Within r2SCAN ΔSCF on r2SCAN+rVV10 geometries, a surface Zn atom (bonded to 3 F and O, and to Cl of the adsorbate; 1.3 Å below the adsorbate-free surface's top heavy atom) beside intact adsorbed MoO2Cl2 on fluorinated ZnO(101̄0) (wurtzite) with F at 11.9 per nm² (surface coverage 0.75 nm⁻²) (remark: its lab check passed, but had no case like this; the surface is metastable, as it has a lower form; partly dissociated, with a bond stretched by over 18%; its calibration, in a metal, may not carry over; at best metastable, as a reacted form is lower; a bond of the surface opens) is found to have a Zn 2p3/2 binding energy (referenced to the vacuum level of the adsorbate-free surface, calibrated to one measured line) of 1028.27 eV.